DFT results

Within r2SCAN+rVV10//rev-vdW-DF2, the reaction C₂H₅* + O* → C₂H₄* + OH* on the Mo(321) surface (remark: not checked against measurements) is found to have a reaction energy for separately adsorbed reactants and products of 0.36 eV.

the reaction Ru(C2H5)(Cp)* → Ru(C2H5)* + (Cp)* on Ru(0001) was studied in RPBE//rev-vdW-DF2 (remark: this method puts whole depositions too far uphill), where its reaction energy for separately adsorbed reactants and products equals -0.54 eV.

Within r2SCAN+rVV10, the reaction [C2H3O2]* + Hf(MeCp)2Me2 → Me* + [C2H3O2]Hf(MeCp)2Me (Hf(MeCp)2Me2 = dimethylbis(methylcyclopentadienyl)hafnium) at a full inhibitor layer of acetic acid (bound by AcOH + NH2* → C2H3O2* + NH3; 4.3 per nm²), less one molecule per cell, on amorphous Si₃N₄ surface with 4.3 NH₂ nm⁻² and 4.3 NH nm⁻² (simulation cell cross-section 1.16 nm²) (remark: not checked against measurements; its edge-sharing tetrahedra may be unusually reactive; one patch of a glass that a learned potential made; the slab has a lower form) is found to have a ΔE_r for forming the adsorbed products from the non-interacting reactants of -1.61 eV and a ΔE_rxn (separated reactants → separated products) of -0.80 eV.

Within rev-vdW-DF2, the elementary step SiF₂I* + * → SiF₂* + I* on TaSi₂(101̄2) with Si termination (remark: not checked against measurements; the surface itself rearranges) is found to have a reaction energy for separately adsorbed reactants and products of -0.28 eV.

Within ωB97M-V//r2SCAN+rVV10, the reaction Ge-H* + SiH4 → Ge-SiH3* + H2 on H/Si₀.₅Ge₀.₅(100)-(2×1) (two H per dimer, one on each atom) (simulation cell cross-section 1.22 nm²) (remark: not checked against measurements; one random arrangement of the alloy) is found to have a ΔE_r for forming the adsorbed products from the non-interacting reactants of -0.28 eV, a ΔE_rxn (separated reactants → separated products) of -0.23 eV and a desorption energy E_des of the gas-phase product of 0.05 eV.

The reaction [Cl]* + Hf(NMe2)4 → NMe2* + [Cl]Hf(NMe2)3 (Hf(NMe2)4 = tetrakis(dimethylamido)hafnium) at a full inhibitor layer of chlorotrimethylsilane (bound by SiMe3Cl → SiC3H9* + Cl*; 2.0 per nm²) on clean W(110) (simulation cell cross-section 1.48 nm²) was studied in r2SCAN+rVV10 (remark: not checked against measurements), where its ΔE_r for forming the adsorbed products from the non-interacting reactants equals -0.45 eV and its ΔE_rxn (separated reactants → separated products) equals 0.44 eV.

Within optB88-vdW//rev-vdW-DF2, the formation of MoO(NH₂)(OH)* from MoO₂(NH₃)* on the Mo/N-terminated (001) surface of β-Mo₂N (remark: this method puts whole depositions too far uphill) is found to have a reaction energy for separately adsorbed reactants and products of 0.26 eV.

Within ωB97M-V//r2SCAN+rVV10, the reaction O-H* + Ru(EtCp)(NC4H4) → O-Ru(EtCp)* + pyrrole (Ru(EtCp)(NC4H4) = (ethylcyclopentadienyl)(pyrrolyl)ruthenium) on a-Ta₂O₅ with a surface OH coverage of 4.7 per nm² (simulation cell cross-section 1.27 nm²) (remark: not checked against measurements; one patch of a glass that a learned potential made; the slab has a lower form) is found to have a ΔE_r for forming the adsorbed products from the non-interacting reactants of -0.96 eV, a ΔE_rxn (separated reactants → separated products) of 0.03 eV, a reaction energy between isolated reactants and isolated products, surface annealed of -0.26 eV and a desorption energy E_des of the gas-phase product of 0.99 eV.

Within rev-vdW-DF2, SiHN(CH₃)₂* → N(CH₃)₂* + SiH* on Si-terminated IrSi(011) (lattice parameters b < a < c) (remark: not checked against measurements) is found to have a reaction energy for separately adsorbed reactants and products of 0.67 eV.

the reaction Ir(CH2CHCHCH2)(Cp)* + O* → Ir(cyclo[CCHCHCHCH])(CH2CHCHCH2)* + OH* on Ir(211) was studied in RPBE//rev-vdW-DF2 (remark: this method puts whole depositions too far uphill), where its reaction energy for separately adsorbed reactants and products equals -1.73 eV.

Within rev-vdW-DF2, the elementary step TiHNCl* → TiNCl* + H* at the N/Ti-terminated (100) surface of TiN (remark: this method puts whole depositions too far uphill) is found to have a reaction energy for separately adsorbed reactants and products of 1.26 eV.

Within rev-vdW-DF2//r2SCAN+rVV10, the reaction Hf(NMe2)4 → Hf(NMe2)3* + NMe2* (Hf(NMe2)4 = tetrakis(dimethylamido)hafnium) at a full inhibitor layer of acetic acid (bound by AcOH + OH* → C2H3O2* + H2O; 4.1 per nm²) on amorphous MoO₃ with 4.1 OH/nm² (model of the native oxide on Mo) (simulation cell cross-section 1.46 nm²) (remark: not checked against measurements; a structure isn't fully relaxed; one patch of a glass that a learned potential made; other bonds change too; the reference layer relaxed to a lower form) is found to have a ΔE_r for forming the adsorbed products from the non-interacting reactants of -1.04 eV.